Sc$_{2}$Mn$_{2}$Al (space group Immm) | PBEsol | DOS near E$_{F}$ (about ±0.2 eV): 1.059 states/eV per atom | spin polarisation of the electronic states near the Fermi level: -8.30 % | maximum spin magnetic moment on a single atom: 0.207 μB
BaTiAs$_{2}$ (space group P6$_{3}$/mmc) | LDA (VWN) | DOS near E$_{F}$ (about ±0.2 eV): 0.309 states/eV per atom
SrZrPt$_{2}$Zn$_{2}$ (space group P$\bar{3}$m1) | PBEsol | DOS near E$_{F}$ (about ±0.2 eV): 0.682 states/eV per atom | unscreened plasma energy averaged over polarisation directions: 4.580 eV | intraband plasma frequency ω$_{p}$ (E ∥ ab): 5.308 eV | c-axis unscreened plasma energy: 2.566 eV | orientation-averaged ρλ product: 12.35 10⁻¹⁶ Ω m² | resistivity–mean free path product in the basal plane: 9.611 10⁻¹⁶ Ω m²
MgAgZn$_{2}$ (space group Cmmm) | r²SCAN | DOS near E$_{F}$ (about ±0.2 eV): 0.272 states/eV per atom | mean Fermi velocity ⟨v$_{F}$⟩: 11.08 10⁵ m/s | unscreened plasma energy averaged over polarisation directions: 8.521 eV | orientation-averaged ρλ product: 8.743 10⁻¹⁶ Ω m²
TaAgPtPd (space group I$\bar{4}$m2), cell parameters taken from TaRhPtPd | HISS | DOS near E$_{F}$ (about ±0.2 eV): 0.680 states/eV per atom | mean Fermi velocity ⟨v$_{F}$⟩: 2.727 10⁵ m/s
ordered W$_{0.375}$Mo$_{0.625}$ (space group C2), cell parameters taken from Ta$_{3}$Mo$_{5}$ | HSE06 | DOS near E$_{F}$ (about ±0.2 eV): 0.436 states/eV per atom
Zn$_{3}$In (space group P6$_{3}$/mmc) | r²SCAN | DOS near E$_{F}$ (about ±0.2 eV): 0.323 states/eV per atom
AgCuAl6 (space group P4/mmm) | HSE06 | DOS near E$_{F}$ (about ±0.2 eV): 0.309 states/eV per atom